Computed values

At the r2SCAN level, TaW₃Se₄Te₄ (P3m1) shows a density of states within about 0.4 eV of the Fermi energy of 0.207 states/eV per atom.
According to r2SCAN, Zr substituting for Nb in TaNbAl6 (Cmmm) (under -0.75% of biaxial strain in the (010) plane ({001} on the underlying tetragonal axes), 1 in 4) has a density of states within about 0.4 eV of the Fermi energy of 0.174 states/eV per atom.
According to PBEsol, cadmium oxide (Fm3̄m) (remark: doubtful) has a density of states within about 0.4 eV of the Fermi energy of 0.046 states/eV per atom.
According to PBEsol, Ta2NbN3 (P-62c) has a density of states within about 0.4 eV of the Fermi energy of 0.122 states/eV per atom.
According to LDA, a Se_N center (next to 4 Ti and 2 Zr) in ZrTiN (Cmmm) (1 in 8) has a density of states within about 0.4 eV of the Fermi energy of 0.565 states/eV per atom.
According to PBEsol, a neutral V_Li center in lithium-intercalated graphite (LiC₆) (under -3% of biaxial strain in the (0001) plane, 42-atom cell) has a density of states within about 0.4 eV of the Fermi energy of 0.160 states/eV per atom.
According to rev-vdW-DF2, Zr₃PtS₄Te₄ (Pm) has a density of states within about 0.4 eV of the Fermi energy of 0.219 states/eV per atom.
According to PBEsol, a neutral V_Ir center in LaIr₃Ge₂ (P6/mmm) (36-atom cell) has a density of states within about 0.4 eV of the Fermi energy of 0.397 states/eV per atom.
According to WC, La₅Sn₃I (P6₃/mcm) has a density of states within about 0.4 eV of the Fermi energy of 0.852 states/eV per atom.
According to PBE, a Si_As center (next to 4 Nb and 2 Ta) in TaNb₃As₂P₂ (Pmm2) (12.5% Si) has a density of states within about 0.4 eV of the Fermi energy of 0.282 states/eV per atom.
According to PBE, a neutral Li vacancy in LiPt (P-6m2) (36-atom cell) (remark: doubtful) has a density of states within about 0.4 eV of the Fermi energy of 0.293 states/eV per atom.
According to r2SCAN, YTaMoW₃ (R3m) has a density of states within about 0.4 eV of the Fermi energy of 0.448 states/eV per atom.
At the PBE level, Sr₂HfRuO₆ (I4/m) (remark: doubtful: the average over energy may be far from the value at the Fermi level itself, and can even change the other way) shows a density of states within about 0.4 eV of the Fermi energy of 0.283 states/eV per atom and a spin polarization ratio near the Fermi energy of -70.69 %.
At the PBE level, hafnium-site vanadium in HfZrN₂ (P4/mmm) (1 in 8) shows a density of states within about 0.4 eV of the Fermi energy of 0.328 states/eV per atom and a spin polarization ratio near the Fermi energy of 2.36 %.
At the r2SCAN level, InGaSe₃ (R32) (remark: doubtful: the average over energy may be far from the value at the Fermi level itself, and can even change the other way) shows a density of states within about 0.4 eV of the Fermi energy of 0.258 states/eV per atom.
At the revTPSS level, BaCaNb2O6 (P4/mmm) shows a density of states within about 0.4 eV of the Fermi energy of 0.240 states/eV per atom.
According to PBE, Cu substituting for Fe (8-fold site) in Fe3Co2Ni (P4/mmm) (under -3% of biaxial strain in the (001) plane, 8.33% Cu) has a density of states within about 0.4 eV of the Fermi energy of 0.954 states/eV per atom, a spin polarization ratio near the Fermi energy of -64.38 %, a total spin magnetic moment of the cell of 46.51 μ_B and a largest on-site spin moment of 2.763 μ_B.
According to PBE, PdCo3 (P-6m2) has a density of states within about 0.4 eV of the Fermi energy of 0.976 states/eV per atom, a spin polarization ratio near the Fermi energy of -62.23 % and a largest on-site spin moment of 1.740 μ_B.
At the PBEsol+D3(BJ) level, a P_Si center (next to 1 Ge and 3 Si) in Si₂CGe (R3m) (1 in 14) shows a density of states within about 0.4 eV of the Fermi energy of 0.172 states/eV per atom.
According to PBE, a neutral V_C center in Hf₂ZrCN₂ (Imm2) (30-atom cell) has a density of states within about 0.4 eV of the Fermi energy of 0.278 states/eV per atom.
At the PBEsol level, a neutral V_Ti center in HfTiN (Cmmm) (24-atom cell) shows a density of states within about 0.4 eV of the Fermi energy of 0.562 states/eV per atom.
At the PBEsol level, Sr3Ir2O7 (Ccce) (remark: doubtful) shows a density of states within about 0.4 eV of the Fermi energy of 0.507 states/eV per atom.
According to rVV10, SnGeTe2 (Pmn21) has a density of states within about 0.4 eV of the Fermi energy of 0.084 states/eV per atom.
According to LDA, Bi substituting for Si in FeB-type TiSi (Pnma) (25% Bi) has a density of states within about 0.4 eV of the Fermi energy of 0.541 states/eV per atom.
According to r2SCAN, O substituting for C in Nb2CSn MAX phase (P63/mmc) (12.5% O) has a density of states within about 0.4 eV of the Fermi energy of 0.482 states/eV per atom.
According to PBEsol, Ag₂CuAl₃ (P3m1) has a density of states within about 0.4 eV of the Fermi energy of 0.313 states/eV per atom.
At the optB88-vdW level, a Ga_Al center (9-fold site) in D011 nickel trialuminide (8.33% Ga) shows a density of states within about 0.4 eV of the Fermi energy of 0.282 states/eV per atom.
According to PBE, an Al_Sn center (site 2 of 2) in Sn₂Si₃Ge₅ (Cm) (1 in 6) has a density of states within about 0.4 eV of the Fermi energy of 0.102 states/eV per atom.
At the TPSS level, an As_P center in orthorhombic zirconium ruthenium phosphide (1 in 8) shows a density of states within about 0.4 eV of the Fermi energy of 0.547 states/eV per atom.
At the PBEsol level, CoCu₄ (C2/m) shows a density of states within about 0.4 eV of the Fermi energy of 0.704 states/eV per atom, a spin polarization ratio near the Fermi energy of -51.92 % and a largest on-site spin moment of 1.407 μ_B.
At the PBE level, In2GaNAs2 (P3m1) shows a density of states within about 0.4 eV of the Fermi energy of 0.102 states/eV per atom.
According to PBE, C49-titanium disilicide has a density of states within about 0.4 eV of the Fermi energy of 0.279 states/eV per atom.